formula, space group, case, functional, shear modulus [GPa], Young's modulus of elasticity [GPa]
orthorhombic Mo2SiS, "Imm2, no. 44", treated as non-magnetic, DFT-PBE, 116, 291
TiMnP, P-62m, -, DFT-r2SCAN, 112.9, 263
elpasolite Cs2NaScF6, "Fm-3m, no. 225", -, DFT-r2SCAN, 21.6, 55
RbBiMgPdO6, P312, -, r2SCAN+rVV10, 29, 73
hexagonal Au2GaSn, "P-6m2, no. 187", -, DFT-r2SCAN, 17, 48
tetragonal LiAlS2, "I4_1/amd, no. 141", -, DFT-r2SCAN, 48.1, 115
hexagonal ZrCo3B2, "P6/mmm, no. 191", -, DFT-r2SCAN, 145, 367
cubic ScMgCuHg, "F-43m, no. 216", -, DFT-r2SCAN, 34.2, 90
tetragonal LaIr2Si, "I4_1/amd, no. 141", -, DFT-PBE, 65.3, 172
hexagonal LaAuSn, "P-6m2, no. 187", treated as non-magnetic, DFT-r2SCAN, 39, 99
PbCdTeO6, P42nm, -, r2SCAN+rVV10, 45, 123
hexagonal NaReN2, "P6_3/mmc, no. 194", -, DFT-r2SCAN, 127.5, 315
rhombohedral TlAsTe2, "R-3m, no. 166", -, r2SCAN+rVV10, 24, 59
monoclinic MnSbS, "P2_1/c, no. 14", treated as non-magnetic, DFT-PBE, 77, 189
orthorhombic PbGeO4, "Cmmm, no. 65", -, DFT-r2SCAN, 79, 207
tetragonal YOBr, "P4/nmm, no. 129", -, DFT-r2SCAN, 23, 55
trigonal NaHS, "P3_112, no. 151", -, DFT-r2SCAN, 6.4, 17
monoclinic AgO, -, -, DFT-PBE, 15, 42
monoclinic Ga3IrSe3, "Cm, no. 8", -, r2SCAN+rVV10, 52, 131
rhombohedral ordered Ta1.5Nb1.5Sn, "R-3, no. 148", -, DFT-PBE, 20, 58
orthorhombic Hf3Co4Si4, "Immm, no. 71", treated as non-magnetic, DFT-r2SCAN, 120, 299
monoclinic LiN3, "C2/m, no. 12", -, r2SCAN+rVV10, 20, 52
tetragonal TlPdF6, "P4_2/m, no. 84", -, DFT-r2SCAN, 29, 78
Fe3CuBe2Si2, P-4m2, no spin, DFT-r2SCAN, 134, 335
hexagonal GdRhSnH2, "P6_3/mmc, no. 194", -, DFT-r2SCAN, 41, 109
hexagonal Li3Mg2Zr2B2, "P-6m2, no. 187", -, DFT-r2SCAN, 28, 70
orthorhombic LaPtIn2, "Cmcm, no. 63", -, DFT-PBE, 26.8, 72
tetragonal VMnOs4Ge2, "P4/mmm, no. 123", -, DFT-r2SCAN, 111, 293
tetragonal Li2TiVO4, "I-4m2, no. 119", -, DFT-r2SCAN, 118, 285
orthorhombic Ca2CdSb2, "Cmc2_1, no. 36", -, r2SCAN+rVV10, 24, 59
orthorhombic LuFe2Si2, "Pbcm, no. 57", -, DFT-r2SCAN, 104.1, 248
hexagonal Eu3Ga4Si2, "P-62m, no. 189", -, DFT-r2SCAN, 51.7, 120